monoclinic YAgSn2S4 (space group P2/m); LDA; lowest optical phonon at the zone centre (negative if imaginary) -28.42 cm⁻¹